bare Cu(111) versus amorphous SiO2 with 4.1 OH per nm², initial uptake of trichloro(cyclopentadienyl)hafnium after the inhibitor aniline (100 Pa; a full layer wherever it stays), precursor at 10 Pa; transition-state theory on optB88-vdW//r²SCAN+rVV10 (no better than guessing on published processes) (remark: r2SCAN+rVV10 missed its lab check on sticking probabilities; first steps on ideal surfaces, not a film's selectivity; one patch of a glass that a learned potential made; the limits are for a further step that takes 1 s or no time; the slab has a lower form; this approach missed its lab check on selectivity; uptake on Cu(111) is rough; uptake on SiO2 may be too low); lower limit of log10 r_uptake(Cu(111)) − log10 r_uptake(SiO2) at 150 °C: -8.7; lower limit of log10 r_uptake(Cu(111)) − log10 r_uptake(SiO2) at 250 °C: -9.6; lower limit of log10 r_uptake(Cu(111)) − log10 r_uptake(SiO2) at 350 °C: -9.9; maximum log10 ratio of uptake rates, Cu(111) over SiO2, at 150 °C (upper bound): 0.1; maximum log10 ratio of uptake rates, Cu(111) over SiO2, at 250 °C (upper bound): 0.7; maximum log10 ratio of uptake rates, Cu(111) over SiO2, at 350 °C (upper bound): 1.0